## YScIn2N4 (Pm), +3% biaxial strain in the (001) plane
PET-OMAD-S (machine-learned potential) results
cell volume per atom: 13.2 Å³/atom